## magnesium zirconate (space group R3̄c)
r²SCAN+D3(BJ) results
remark: without LO-TO splitting
highest Γ-point phonon frequency: 758 cm^-1

## alpha-VIr (space group Cmmm), -1.5% uniaxial strain along [100]
LDA results
⟨vF⟩: 2.843 10⁵ m/s
elastic strain energy: 2.878 meV atom⁻¹
uniaxial stress (+ tensile, − compressive): -4.890 GPa

## strontium pyrophosphate (space group C2/m)
r²SCAN results
shortest P–neighbor distance in the first coordination shell: 1.517 Å
longest P–X distance (X = first-shell neighbor): 1.607 Å

## Cd2SiO4 (space group I-42d)
r²SCAN results
cell volume per atom: 14 Å³ per atom

## Mn₃V₂ (space group Fmmm)
GGA-PBEsol results
cell volume per atom: 11 Å³ per atom

## K₂RbTeH (space group P4/mmm)
MACE-MPA-0 (machine-learned potential) results
minimum optical phonon frequency ω_min at the Γ point (imaginary modes negative): 51.46 cm^-1

## GaNi₂Ag (space group P4/mmm)
optB88-vdW results
minimum optical phonon frequency ω_min at the Γ point (imaginary modes negative): 60.94 cm^-1

## SnZrCa₂N₄ (space group P2/m), at p = 4 GPa
HISS results
theoretical bandgap: 2.8 eV

## ThSi2-type yttrium disilicide (space group I4₁/amd), (110) plane strained biaxially by +1.5%
SCAN+rVV10 results
mean density of states in a window of roughly ±0.2 eV centred on EF: 0.351 states/eV per atom
elastic strain energy: 4.142 meV atom⁻¹
direction-averaged in-plane stress σip (positive for tension): 2.683 GPa

## Al₂In₂PAs₃ (space group R3m)
GGA-PBEsol results
minimum optical phonon frequency ω_min at the Γ point (imaginary modes negative): 41.95 cm^-1

## Nb₂YK₃O₈ (space group P3̄m1)
r²SCAN results
average ε∞: 3.058
directionally averaged long-wavelength refractive index: 1.749
birefringence (ne − no): 0.033

## CoAsO₄ (space group C2/m)
MGGAC results
remark: doubtful
harmonic mean of the directional hole effective masses: 3.656 m_e

## YNbO4 (space group Cmc21), on the lattice of LaNbO4
r²SCAN results
remark: without LO-TO splitting
highest Γ-point phonon frequency: 840 cm^-1
experiment: unstrained YNbO4 (M fergusonite (monoclinic), C2/c): highest zone-centre phonon = 815 cm⁻¹ (powder, Raman-active modes only, Raman spectroscopy)

## PdCsBr₃ (space group C2/m), +4.5% biaxial strain in (100), no Poisson relaxation
GGA-PBEsol results
remark: without LO-TO splitting
highest Γ-point phonon frequency: 264 cm^-1

## Cu₂ScLaO₂Te₂ (space group P4mm)
MACE-MPA-0 (machine-learned potential) results
formation energy: -1.8 eV atom⁻¹

## MgCd2HgS4 (space group I-42m)
GGA-PBEsol results
bulk modulus B: 60 GPa

## VNb₂Zr₂N₅ (space group P3m1)
GGA-PBEsol results
remark: without LO-TO splitting
highest Γ-point phonon frequency: 622 cm^-1

## Hf2AuB2 (space group Cmmm)
r²SCAN results
mean density of states in a window of roughly ±0.2 eV centred on EF: 0.378 states/eV per atom
direction-averaged Drude plasma frequency: 5.612 eV
direction-averaged ρλ: 10.87 10⁻¹⁶ Ω m²

## aluminum sulfide (space group Imm2)
mBJ results
theoretical bandgap: 3.0 eV
experiment: Al2S3 (α, P61): band gap = 4.1 eV (300 K)

## Al₂ScCu₃O₆ (space group C2/m)
r²SCAN results
cell volume per atom: 11 Å³ per atom

## AuAgRu₄Y₆ (space group I4/mmm)
WC results
cell volume per atom: 20 Å³ per atom

## PtZrHfSe₆ (space group P3m1)
optB88-vdW results
cell volume per atom: 24 Å³ per atom

## Pt₃BaSi₂ (space group P6/mmm)
r²SCAN results
mean density of states in a window of roughly ±0.2 eV centred on EF: 0.487 states/eV per atom
direction-averaged Drude plasma frequency: 5.622 eV
Drude ħω_p (ab-plane component): 4.419 eV
ωp ∥ c: 7.467 eV
direction-averaged ρλ: 12.72 10⁻¹⁶ Ω m²
(ρλ)_ab: 17.05 10⁻¹⁶ Ω m²

## AlNaRbCsH₆ (space group F4̄3m), (001) plane strained biaxially by -0.5%
GGA-PBEsol results
minimum optical phonon frequency ω_min at the Γ point (imaginary modes negative): 85.69 cm^-1
average ε∞: 3.723
directionally averaged long-wavelength refractive index: 1.929
birefringence (ne − no): 0.003